Computed values

Compound  Symmetry  Theory  Result
BaSrMgTaO6  F-43m, no. 216  DFT-r2SCAN  nearest neighbours (Ta–O) 1.98 Å; nearest neighbours (Mg–O) 2.07 Å; nearest neighbours (Ba–O) 2.87 Å; nearest neighbours (Sr–O) 2.87 Å
LiIn2CrCl6  Fm-3m  r2SCAN+U  energy above hull 38 meV/atom; density 3.52 g/cm³
Tb3SiBr3  I4_132, no. 214  r2SCAN+rVV10  plasma frequency 1.96 eV; rms Fermi velocity 3.65 ×10⁵ m/s; resistivity times mean free path 49.0 ×10⁻¹⁶ Ω m²
C18H6Mg3O12  R-3, no. 148  r2SCAN+rVV10  electrons per atom (filled shells, H 1s) 0.7; band centre from the valence band top (filled shells, H 1s) -5.18 eV; electrons per atom (filled shells, C 2p) 2.5; band centre from the valence band top (filled shells, C 2p) -4.61 eV; electrons per atom (filled shells, O 2p) 4.9; band centre from the valence band top (filled shells, O 2p) -3.02 eV